Calculated properties

| crystal | space group | system | method | result |
|---|---|---|---|---|
| hexagonal SnV | #191 | - | N12-SX | electronic density of states near the Fermi level (within about 0.2 eV) 0.345 states/eV per atom |
| tetragonal Ru2VSi | #123 | - | DFT (LDA) | electronic density of states near the Fermi level (within about 0.2 eV) 0.677 states/eV per atom; mean Fermi speed 3.716 10⁵ m/s; Voigt–Reuss–Hill shear modulus 134.7 GPa; modulus of elasticity (Hill average) 350.5 GPa; C11 470.2 GPa; C12 191.0 GPa |
| rhombohedral Sn2CuBa | #166 | - | DFT-PBEsol | electronic density of states near the Fermi level (within about 0.2 eV) 0.331 states/eV per atom; mean Fermi speed 6.764 10⁵ m/s; Voigt–Reuss–Hill shear modulus 27.02 GPa; modulus of elasticity (Hill average) 68.73 GPa; C11 93.19 GPa; C12 32.49 GPa |
| tetragonal AlCuNi2 | #139 | biaxially strained by -1% in the (001) plane | rev-vdW-DF2 | electronic density of states near the Fermi level (within about 0.2 eV) 0.344 states/eV per atom; mean Fermi speed 6.564 10⁵ m/s; energy difference ΔE with respect to the unstrained lattice 1.082 meV/atom; ⟨σ∥⟩ (tension positive) -1.299 GPa |